compound, system, functional, remark, ⁴⁷Ti isotropic hyperfine coupling constant [MHz]
rutile (titanium dioxide), "Ti-site Ta (Ta_Ti), charge 0, spin 1/2, about C2v symmetry, nucleus: Ti with 6 O at 1.92 to 2.00 Å, 3.56 Å from the atom with the most spin, mean of 2 alike", DFT-HSE06, "hardly checked against measurements for such a metal; the defect's images may have set the spin's place; much of the isotropic part may be the PAW potential's error; the orbital term is left out, and may be large", -2.52